amorphous SiO2 with 4.1 OH per nm², carrying the product of O-H* + Ru(EtCp)(dmpd) → O-Ru(EtCp)* + Hdmpd, reaction Ru(EtCp)* + H2 → RuH* + EtCpH, 1.45 nm² supercell, gas pressure 10 Pa by transition-state theory on optB88-vdW//r²SCAN+rVV10 (remark: not checked against measurements; one patch of a glass that a learned potential made; the precursor's own reaction is doubtful; the reference surface isn't in its lowest form; the reference surface relaxed to a lower form; the saddle may be that of another motion; the slab has a lower form; with estimated vibrations) -> Arrhenius parameter E_a for the rate constant from the adsorbed state at 250 °C 1.36 eV, log10 of the forward rate constant from the adsorbed state (s⁻¹) at 250 °C -0.4, log10(k_rev/s⁻¹) at 250 °C 4.1, log10 of the site-normalised forward rate (s⁻¹) at 250 °C, reverse step neglected -8.0
clean Pt(111), surface Pt atom (bonded to 9 Pt, and to C of the adsorbate; 0.2 Å above the adsorbate-free surface's top heavy atom; one of 3 alike) beside the adsorbed product of the step Ru(dmbd)(CO)3 → C9H9O3Ru* + H* (Ru(dmbd)(CO)3 dissociates at a C-H bond of one of the diene's methyls; dmbd = 2,3-dimethylbutadiene), surface concentration Γ = 0.94 nm⁻² by r²SCAN on r²SCAN+rVV10 geometries (remark: the program warned about the relaxation's electronic state; the product may have lower forms) -> Pt Bader charge (ground state) 0.03 e, q_Bader(Pt) with the core hole (hole charge included) 0.08 e, range of initial-state Pt 4f7/2 core-level shifts among like atoms (max − min) 0.27 eV
amorphous Si3N4 with 4.3 NH2 and 4.3 NH per nm², reaction N-H* + Ru(C6H6)(chd) → N-Ru(C6H6)(chd·H)* (Ru(C6H6)(chd) = (benzene)(1,3-cyclohexadiene)ruthenium), 1.16 nm² cell by HSE06-D3(BJ)//r²SCAN+rVV10 (remark: r2SCAN+rVV10 missed its lab check on barriers; a lower path may exist; its edge-sharing tetrahedra may be unusually reactive; one patch of a glass that a learned potential made; other bonds change too; the slab has a lower form) -> surface reaction barrier starting from the adsorbed state 1.98 eV, TS energy relative to separated reactants 0.95 eV
MoOI4* → MoOI3* + I* on Mo(321) by harmonic transition-state theory on RPBE//rev-vdW-DF2 -> log10(k_1/s⁻¹), forward step, T = 200 °C 10.0, log10(k_1/s⁻¹), forward step, T = 300 °C 10.4, log10(k_1/s⁻¹), forward step, T = 400 °C 10.7, log10 of the reactive sticking probability at 300 °C 0.0